First-principles data

NEt3 adsorbed on Si(100)-(2×1), with one OH and one H on each dimer, and every OH on the same side of the row (intact molecule, surface coverage 0.85 nm^-2) was studied in ωB97M-V//r2SCAN+rVV10 (remark: not checked against measurements), where its adsorption energy (negative if bound) equals -0.84 eV.

atomic Cl adsorbed on InP(100)-(2×2), ending in P dimers with one H each (coverage 0.72 per nm²) was studied in rev-vdW-DF2//r2SCAN+rVV10 (remark: not checked against measurements; a self-trapped state could be lower; the gap nearly closes, so it's sensitive to the cell and method), where its adsorption energy (negative if bound) equals -2.49 eV and its adsorption energy (against half a free Cl2 molecule) equals -1.08 eV.